formula  symmetry  system  functional  electronic DOS in a window of about ±0.4 eV centered on the Fermi energy [states/eV per atom]
Y$_2$Hf$_3$Zn$_2$  R3m, #160  Hg substituting for Zn ($\mathrm{Hg_{Zn}}$) (next to 4 Hf, 4 Y and 3 Zn), 1 out of 8  HSE  0.548
Hf$_5$Te$_8$  C2/m, #12  -  vdW-DF-cx  0.496
ScCo$_4$Al$_8$  I4/mmm, #139  neutral Al-on-Co antisite ($\mathrm{Al_{Co}}$), calculated in a cell of 26 atoms  SCAN+rVV10  0.493
Zr3Pd4P4  Immm  Te substituting for P (8-fold site), 1 in 12  MVS  0.375